Computed values

Crystal & Symmetry & Method & Remark & Hole mass (harmonic mean over directions) [m_e] \\
\hline
NaRaIrH6 & F-43m & HSE06 hybrid DFT & doubtful & 5.216 \\
RbSr2TaO5 & Immm & MS-PBEl & doubtful & 2.820 \\